According to vdW-DF, AuCu2In (P4/mmm) has a density of electronic states g(E) within roughly 0.2 eV on either side of the Fermi level of 0.264 states/eV per atom and a ⟨vF⟩ of 11.88 10⁵ m/s.
According to DFT (PBEsol), tetragonal AgSr2Ba2 (P4/mmm, no. 123) has a density of electronic states g(E) within roughly 0.2 eV on either side of the Fermi level of 1.004 states/eV per atom, a shear modulus (VRH average) of 8.09 GPa, an E_VRH of 20.73 GPa, a c11 of 28.53 GPa, a c12 of 10.80 GPa and a c13 of 8.18 GPa.
At the HISS level, tetragonal Ni2Rh4Ti2B (I4/mmm, no. 139) shows a density of electronic states g(E) within roughly 0.2 eV on either side of the Fermi level of 0.449 states/eV per atom.
At the HISS+SOC level, orthorhombic MgPt2CaSr (Imm2, no. 44) (on the lattice of SrCaPt2Ga) shows a density of electronic states g(E) within roughly 0.2 eV on either side of the Fermi level of 0.329 states/eV per atom.
According to OFR2, NiAs-type AlP (at 4 GPa) has a density of electronic states g(E) within roughly 0.2 eV on either side of the Fermi level of 0.144 states/eV per atom.
At the r²SCAN+SOC level, rhombohedral ZnGa2In (R-3m, no. 166) (on the lattice of InGa2Al) shows a density of electronic states g(E) within roughly 0.2 eV on either side of the Fermi level of 0.379 states/eV per atom and a ⟨vF⟩ of 13.45 10⁵ m/s.
According to r2SCAN meta-GGA, trigonal Ga4NP2Sb (P3m1, no. 156) (+2% uniaxial strain along [1-100], other dimensions held) has a density of electronic states g(E) within roughly 0.2 eV on either side of the Fermi level of 0.088 states/eV per atom, an E(ε) − E(0) of 2.588 meV atom⁻¹ and a tension-positive uniaxial stress of 2.035 GPa.
According to r²SCAN+SOC, tetragonal CuIn2Pd5 (I4/mmm, no. 139) (remark: doubtful) has a density of electronic states g(E) within roughly 0.2 eV on either side of the Fermi level of 0.363 states/eV per atom.
At the r2SCAN meta-GGA level, cubic NbPbO3 (Pm-3m, no. 221) shows a density of electronic states g(E) within roughly 0.2 eV on either side of the Fermi level of 0.396 states/eV per atom, a shear modulus (VRH average) of 35.20 GPa, an E_VRH of 99.59 GPa, a c11 of 336.5 GPa, a c12 of 124.2 GPa and a c44 of 13.05 GPa.
According to HSE06 hybrid DFT, tetragonal Zn3AuCu2 (P4/mmm, no. 123) (on the lattice of Pt2AuZn3) has a density of electronic states g(E) within roughly 0.2 eV on either side of the Fermi level of 0.230 states/eV per atom.
According to DFT (PBEsol), rhombohedral AuIr3 (R-3m, no. 166) has a density of electronic states g(E) within roughly 0.2 eV on either side of the Fermi level of 0.913 states/eV per atom and a ⟨vF⟩ of 5.261 10⁵ m/s.
According to r²SCAN+D3(BJ), Hf2ZrMoN4 (Pmmm) has a density of electronic states g(E) within roughly 0.2 eV on either side of the Fermi level of 0.374 states/eV per atom.
At the r2SCAN meta-GGA level, tetragonal NbZrAs (I4/mmm, no. 139) (+1.6% biaxial strain in the (001) plane, other dimensions held) shows a density of electronic states g(E) within roughly 0.2 eV on either side of the Fermi level of 0.510 states/eV per atom, an E(ε) − E(0) of 10.35 meV atom⁻¹ and an average in-plane stress (tensile positive) of 5.391 GPa.
At the LDA (VWN) level, tetragonal La2Mg (P4/mmm, no. 123) shows a density of electronic states g(E) within roughly 0.2 eV on either side of the Fermi level of 1.299 states/eV per atom.
At the DFT-LDA level, tetragonal Ni3Rh2 (I4/mmm, no. 139) shows a density of electronic states g(E) within roughly 0.2 eV on either side of the Fermi level of 2.076 states/eV per atom, a spin polarization around the Fermi energy of -14.29 % and a maximum site-projected spin moment of 0.420 Bohr magnetons.
At the DFT (PBEsol) level, Ir2B (P63/mmc) shows a density of electronic states g(E) within roughly 0.2 eV on either side of the Fermi level of 0.644 states/eV per atom, a directionally averaged bare plasma frequency of 7.563 eV, a Drude plasma frequency for light polarized in the basal plane of 8.146 eV, a bare c-axis plasma frequency ωp,c of 6.236 eV, a product of resistivity and electron mean free path, averaged over directions of 5.966 10⁻¹⁶ Ω m² and a product of resistivity and electron mean free path in the ab plane of 5.283 10⁻¹⁶ Ω m².